Compound, Method, Remark, Allen-Feldman thermal conductivity (100 K) [W/(m K)], Allen-Feldman thermal conductivity (150 K) [W/(m K)], Allen-Feldman thermal conductivity (200 K) [W/(m K)], Allen-Feldman thermal conductivity (250 K) [W/(m K)], Allen-Feldman thermal conductivity (400 K) [W/(m K)], Allen-Feldman thermal conductivity (500 K) [W/(m K)]
amorphous ZrO2-HfO2-Nb2O5 (molar ratio 60:34.7:5.3), r2SCAN+rVV10, a learned potential made the glass; this method failed its lab check; its conductivities tend to be low, 0.429, 0.609, 0.743, 0.838, 0.992, 1.04